Q: What does r²SCAN give for Y2MnIr3 (R-3m, #166)?
A: The Mn–Ir nearest-neighbor distance is 2.59 angstrom and the Y–Ir nearest-neighbor distance is 3.00 angstrom.

Q: What does r2SCAN+rVV10 give for Ca6Te5 (C2/m, #12)?
A: The Ca–Te nearest-neighbor distance is 3.13 angstrom.